Calculated properties

GFN1-xTB (tight binding) run on HfPd7 (space group Fm-3m, cubic), external pressure of 3 GPa finished: incompressibility = 142 GPa